## Zn6S2SeTe3 (space group Cm), neutral sulfur self-interstitial, periodic cell with 36 atoms
LDA results
calculated maximum bandgap in the neighbourhood of the Fermi energy: 0.773 eV
calculated E_gap (HOMO-LUMO): 0.773 eV

## Co4Pt3Pd2Ni (space group P4/mmm), (1 1 0) slab, 3.8 Å thick
r2SCAN results
work function Φ: 5.08 eV

## Co6GaAl5 (space group Cmmm), (0 1 0) slab, 18.0 Å thick
HSE06 results
calculated Eg: 0.00 eV

## BaPdSiGe2 (space group I4mm), (1 0 0) slab, 6.8 Å thick
r2SCAN+SOC results
remark: doubtful: it includes the strain energy of another functional's geometry
specific surface energy: 0.78 J/m²

## Ca2RhIn3 (space group P6_3/mmc)
BEEF-vdW results
density of electronic states g(E) within roughly 0.4 eV on either side of the Fermi level: 0.518 states/eV per atom

## TaTi2C2Si (space group P-3m1), neutral Ti-on-Si antisite, 48-atom cell, from the pure elements
HSE06 results
remark: doubtful: it includes the strain energy of another functional's geometry
formation enthalpy: 1.46 eV

## HgSbP (space group P3m1), silicon-for-phosphorus substitution, substituted fraction x = 1/24
r2SCAN results
density of electronic states g(E) within roughly 0.4 eV on either side of the Fermi level: 0.286 states/eV per atom

## SrCuGaN (space group P4/nmm), (1 0 0) slab, 15.0 Å thick
PET-OMat-S (machine-learned potential) results
specific surface energy: 0.85 J/m²

## ScPdGa4 (space group P2_1/m)
HSE06 results
density of electronic states g(E) within roughly 0.4 eV on either side of the Fermi level: 0.224 states/eV per atom

## Ru3Sn7 (space group Im-3m), palladium-for-ruthenium substitution, substituted fraction x = 1/12
MS1 results
remark: doubtful: it includes the strain energy of another functional's geometry
substitutional energy: -0.96 eV

## Ga2AsSb (space group P1), neutral antimony antisite on the gallium site (site 4 of 4), periodic cell with 32 atoms
PBEsol results
calculated E_gap (HOMO-LUMO): 0.000 eV

## Mg2Ru2P (space group P4/mbm)
LDA results
remark: doubtful: it includes the strain energy of another functional's geometry
ΔEf: -0.43 eV atom⁻¹

## Ga7Al3 (space group C2/m), (1 1 0) slab, 15.3 Å thick
SOGGA results
remark: doubtful: it includes the strain energy of another functional's geometry
specific surface energy: 0.89 J/m²

## ZrPd2Al5 (space group I4/mmm)
BEEF-vdW results
remark: doubtful: it includes the strain energy of another functional's geometry
ΔEf: -0.68 eV atom⁻¹

## MgHg3Se2Te2 (space group Pmm2), P substituting for Se (next to 4 Hg), 1 in 8
HSE06 results
substitutional energy: 1.61 eV

## Mg2Pt9Ag (space group P4/mmm), indium-for-magnesium substitution, substituted fraction x = 1/8
r2SCAN+SOC results
remark: doubtful: it includes the strain energy of another functional's geometry
substitutional energy: 0.96 eV

## CaGeO3 perovskite (space group Pnma), K substituting for Ca, 25% K
SCAN results
remark: doubtful: the moment doesn't fit the electron count, so bands are partly filled on this k-mesh
net spin magnetisation per cell: 0.618 Bohr magnetons
maximum spin magnetic moment on a single atom: 0.078 Bohr magnetons

## alumina (Al2O3) (space group C2/c), (0 1 0) slab, 5.7 Å thick
PET-MAD-S 1.6+D3(BJ) (machine-learned potential) results
specific surface energy: 1.96 J/m²
experiment: Al2O3 (phase not stated): mean surface energy = 0.905 J/m² (face)

## Ta2CrS6 (space group C2/m)
PBEsol+SOC results
magnetization M: 0.27 μ_B/atom

## Sc4Ga3Ge (space group Pmm2), neutral germanium antisite on the scandium site (next to 6 Ga and 1 Ge), periodic cell with 32 atoms
SOGGA11 results
density of electronic states g(E) within roughly 0.4 eV on either side of the Fermi level: 0.678 states/eV per atom

## Fe2Co2Ni (space group I4mm), (110) surface, 5.2 Å film
r2SCAN results
work function Φ: 4.46 eV

## Pd3AuCu (space group C2/c), (0 0 1) slab, 4.5 Å thick
r2SCAN results
specific surface energy: 1.40 J/m²

## PtGaAl4 (space group I4_1/amd), (1 1 0) slab, 8.4 Å thick
HSE06 results
work function Φ: 4.52 eV

## ScNiAl2, (001) film, about 13 Å thick
HSE06 results
calculated Eg: 0.00 eV

## Co2Ni2InSb (space group P-6m2), (11-20) surface, 6.4 Å film
PBEsol+DMFT results
remark: not the ground state
largest screened d-shell local moment in the paramagnetic phase: 1.416 Bohr magnetons
max. d-shell μ_inst: 1.769 Bohr magnetons
quasiparticle mass enhancement: 3.148

## Li4CuCl5 (space group R3m)
PBEsol results
calculated maximum bandgap in the neighbourhood of the Fermi energy: 1.830 eV
calculated E_gap (HOMO-LUMO): 1.830 eV

## AuSn2Sb (space group R3m), (11-20) slab, 6.2 Å thick
BEEF-vdW results
remark: doubtful
density of electronic states g(E) within roughly 0.2 eV on either side of the Fermi level: 0.422 states/eV per atom

## hexagonal strontium nickelate
PBEsol results
ΔEf: -1.76 eV atom⁻¹

## iron metagermanate clinopyroxene, (0 0 1) slab, 5.0 Å thick
HSE06 results
conduction band minimum below the vacuum level: 3.56 eV

## TiRhCoSn (space group F-43m)
r2SCAN results
remark: not the ground state
lattice parameter a: 6.216 Å

## SrMgAg (space group Pnma), (0 0 1) slab, 8.8 Å thick
r2SCAN results
average distance from each atom to its closest neighbor: 2.963 Å
slab thickness between the outermost nuclei: 7.878 Å
minimum distance between any two atoms: 2.809 Å

## Hf6SiBi2 (space group P31m), neutral hafnium vacancy defect (11-fold site), periodic cell with 27 atoms
OFR2 results
density of electronic states g(E) within roughly 0.4 eV on either side of the Fermi level: 0.447 states/eV per atom